DFT results

C15 TaV$_{2}$, +1.6% biaxial (111) strain at constant perpendicular cell length by r2SCAN+D3(BJ)-ATM -> density of states within about 0.2 eV of the Fermi level 1.604 states/eV per atom, energy relative to the unstrained cell 10.11 meV/atom, mean in-plane stress, positive in tension 6.607 GPa
Au1 Zn2 Zr1 in Fm$\bar{3}$m, No. 225, lattice fixed to that of TiAuZn$_{2}$ by PBEsol -> density of states within about 0.2 eV of the Fermi level 0.473 states/eV per atom, mean Fermi velocity 4.579 10⁵ m/s, Drude plasma energy (mean over directions) 4.670 eV, resistivity times mean free path, ρλ (mean over directions) 12.08 10⁻¹⁶ Ω m²
ZnMnSn in P4/nmm by r²SCAN (remark: not the ground state) -> density of states within about 0.2 eV of the Fermi level 0.482 states/eV per atom, spin polarisation near the Fermi level -37.94 %, largest spin moment on one atom 3.708 μB
Nb1 Pt2 S2 Se4 in P3m1, No. 156 by vdW-DF-cx -> density of states within about 0.2 eV of the Fermi level 0.382 states/eV per atom
Ba1 Ga1 N1 in P4/nmm, No. 129 by PBEsol -> density of states within about 0.2 eV of the Fermi level 0.297 states/eV per atom, Drude plasma energy (mean over directions) 2.258 eV, Drude plasma energy (in the basal plane) 2.618 eV, Drude plasma energy (along c) 1.256 eV, resistivity times mean free path, ρλ (mean over directions) 41.31 10⁻¹⁶ Ω m², resistivity times mean free path, ρλ (in the basal plane) 38.37 10⁻¹⁶ Ω m²
PtAu in R-3m by HSE06 -> density of states within about 0.2 eV of the Fermi level 0.373 states/eV per atom, mean Fermi velocity 9.418 10⁵ m/s
Fe4 Pd1 Ti1 in F$\bar{4}$3m, No. 216, lattice fixed to that of ZrFe$_{4}$Pd by PBEsol (remark: doubtful) -> density of states within about 0.2 eV of the Fermi level 1.058 states/eV per atom, spin polarisation near the Fermi level -20.49 %, largest spin moment on one atom 2.120 μB
Mo1 Rh1 Zr2 in P4/mmm, No. 123, lattice fixed to that of Zr$_{2}$MoAg by HSE06 -> density of states within about 0.2 eV of the Fermi level 0.683 states/eV per atom, mean Fermi velocity 4.003 10⁵ m/s
In1 Mg2 Zn1 in Cmmm, No. 65, lattice fixed to that of Mg$_{2}$AuIn by r2SCAN+rVV10 -> density of states within about 0.2 eV of the Fermi level 0.364 states/eV per atom
BaCuAs2 in Cmcm by MVS -> density of states within about 0.2 eV of the Fermi level 0.275 states/eV per atom
Ge2 La1 Pd1 Zn1 in I$\bar{4}$m2, No. 119 by HSE06 -> density of states within about 0.2 eV of the Fermi level 0.187 states/eV per atom
Pd5CdP in P4/mmm by HSE06 -> density of states within about 0.2 eV of the Fermi level 0.247 states/eV per atom
Al3 V1 Zr2 in R$\bar{3}$m, No. 166, +1.2% [0001] uniaxial strain by MS2 -> density of states within about 0.2 eV of the Fermi level 0.725 states/eV per atom, spin polarisation near the Fermi level -1.42 %, largest spin moment on one atom 1.246 μB
Ca4Ag in I4/m by LDA -> density of states within about 0.2 eV of the Fermi level 1.038 states/eV per atom, shear modulus (Hill average) 7.34 GPa, Young's modulus (Hill average) 19.98 GPa, elastic constant C11 31.51 GPa, elastic constant C12 22.80 GPa, elastic constant C13 14.52 GPa
Mo1 P3 Re1 Ta1 in Cm, No. 8 by WC -> density of states within about 0.2 eV of the Fermi level 0.425 states/eV per atom
Au1 Ga1 Sn1 in F$\bar{4}$3m, No. 216 by WC -> density of states within about 0.2 eV of the Fermi level 0.353 states/eV per atom, mean Fermi velocity 10.70 10⁵ m/s